With DFT (r2SCAN), we obtain for NiPd4Zn5 (P4/mmm) an intensity reflection coefficient at 450 nm of 50 %, an intensity reflection coefficient at 550 nm of 53 %, an intensity reflection coefficient at 633 nm of 59 % and an intensity reflection coefficient at 650 nm of 61 %.